Calculated properties

V3O2F4 [P41212]
functional: r²SCAN+rVV10
formation energy per atom: -3.03 eV/atom

RbInSn2Se6 [P1]
functional: r²SCAN+rVV10
formation energy per atom: -0.70 eV/atom

BaKSb [Pnma]
functional: r²SCAN+rVV10
total magnetic moment per atom: 0.00 μB/atom

Ga$_2$NaRbH$_4$ [P2$_1$/m]
functional: r²SCAN
density ρ: 2.78 g/cc
cohesive energy: 2.35 eV/atom

VFeCoO$_5$ [C2/c], transition: Néel
functional: r²SCAN+U fit to orders
Weiss temperature θ from a fit to spin-configuration energies: -343 K
spin-wave bandwidth (total-energy mapping method): 59 meV
magnon velocity v$_m$ by energy-mapping analysis: 18.0 km s⁻¹

anhydrite (CaSO$_4$) [Cmcm]
functional: r²SCAN
r2SCAN electronic dielectric constant: 2.59
observed: electronic permittivity = 2.5 (anhydrite, polycrystal, optical frequencies)

Pt$_2$IrB$_2$ [P6$_3$/mmc]
functional: LDA
volume: 11.6 Å^3/atom

Ga$_2$Zn$_{15}$La$_2$ [R$\bar{3}$m]
functional: r²SCAN
formation energy per atom: -0.30 eV/atom